DFT results

[r2SCAN+rVV10] (100)-oriented HfF4 surface, ligand transfer F* + Sn(CH3)4 → CH3* + SnF(CH3)3, which hands CH3 to a top Hf atom (originally bonded to 6 F), 1.52 nm^2 surface supercell: QTAIM charge of the reacting Hf atom in the transition state = 2.82 e, QTAIM charge of the reacting F atom in the transition state = -0.74 e, QTAIM charge of the reacting Sn atom in the transition state = 1.67 e, QTAIM charge of the reacting C atom in the transition state = -0.44 e